Calculated properties

Q: What does DFT-PBEsol give for silicon as a solute on the (0001) face of ruthenium metal (Ru) in P6<sub>3</sub>/mmc ((01-19) vicinal, no reconstruction, average terrace width 10.5 Å, alternating A/B steps, first-layer Si_Ru at the base of step B (close-packed, triangular microfacet), 1 Si/8.1 Å of step) (remark: converged only to about 0.04 eV)?
A: The work function minus that of the bare surface is -0.01 eV.